{"compound": "amorphous InGaZnO4 generated with a cooling rate of 3 K/ps", "system": "Ga atom (bonded to 4 O at 1.80 to 1.93 Å), pristine, quenched model 4", "method": "r2SCAN with semicore states", "remark": "such values missed their lab check; a learned potential made the glass", "⁷¹Ga quadrupole coupling C_Q (eQV_zz/h) [MHz]": -16.5}